First-principles data

r2SCAN ΔSCF on HSE06 geometries gives an Al atom (bonded to 3 O at 1.71 to 1.75 Å and 1 N at 2.05 Å; bonded to the added N; 2.1 Å into the amorphous Al2O3 from the interface) at an O vacancy with 2 N in place of 2 O beside it (charge +6; 0.1 Å into the amorphous Al2O3 from the interface) in a stack of amorphous Al2O3 on amorphous InGaZnO4 (remark: atoms' shifts narrowly missed their lab check; one small model of the interface; includes a wider rearrangement of the stack; an unsure alignment; atoms move off their sites; the frozen core made Al's shifts 12% off in test molecules) a core-level shift (CLS) of Al 2p from its mean binding energy inside the pristine (defect-free) amorphous Al2O3 of 2.56 eV.